Q: What does SevenNet-0 (machine-learned potential) give for Ru3NiSi8 in Pm-3m?
A: The Γ-point frequency of the computational cell's topmost phonon branch is 307.3 cm-1 and the mixing enthalpy with respect to Fm-3m NiSi2 and Fm-3m RuSi2 is -30.65 meV/atom.